| Crystal | Space group | Method | Direction-averaged hole mass mh (harmonic mean) [m0] |
|---|---|---|---|
| Ga₃P₂As | Cc | GGA-PBE | 0.145 |